First-principles data

Task: estimate the HSE06 result for the oxygen–platinum complex (Oᵢ–Pt_Si) in diamond cubic silicon (charge -1, spin 1/2, about Cs symmetry, nucleus: Si with 1 Pt at 2.29 Å and 3 Si at 2.32 to 2.40 Å, 2.29 Å from the atom with the most spin) (remark: sensitive to the k-mesh).
Answer: Voronoi spin population of the atom 0.025 electrons, s-orbital spin population in the atom's PAW sphere -0.002 electrons, net p-electron spin within the atom's projector augmented-wave sphere -0.004 electrons and Nd↑ − Nd↓ in the atom's PAW sphere 0.008 electrons